Computed values

1. Sn₂TeSe (P2₁/c, No. 14): r2SCAN+rVV10 formation energy -0.4 eV/atom
2. Ni₅Te₄ (I4/m, No. 87): r2SCAN meta-GGA formation energy -0.1 eV/atom
3. V₃NiLi₁₁O₁₀F₅ (C2, No. 5): r2SCAN+U formation energy -2.6 eV/atom
4. Cu₂BiO₄ (I4₁/a, No. 88): r2SCAN+U formation energy -1.0 eV/atom
5. gold monosulfide (AuS) (C2/m, No. 12): r2SCAN+rVV10 formation energy -0.1 eV/atom
6. Al₆Zn₈Cu₃Sc₂ (R3̄m, No. 166): DFT (PBEsol) formation energy -0.2 eV/atom
7. BiLa₃O₄ (P4/mmm, No. 123): r2SCAN meta-GGA formation energy -3.1 eV/atom
8. Mg₂Li₂S₃ (Imm2, No. 44): HSE06+D3 formation energy -1.5 eV/atom
9. ZrBa₃S₅ (P4/mmm, No. 123): r2SCAN+rVV10 formation energy -2.3 eV/atom
10. CdSrOS (P6₃mc, No. 186): r2SCAN meta-GGA formation energy -1.9 eV/atom
11. pseudobrookite-type trititanium pentaoxide: r2SCAN+U formation energy -3.2 eV/atom [experimental value: Ti3O5 (C2/m): formation enthalpy -2459.4 kJ/mol (298 K)]
12. FeNiO₃ (R3̄, No. 148): r2SCAN meta-GGA formation energy -1.3 eV/atom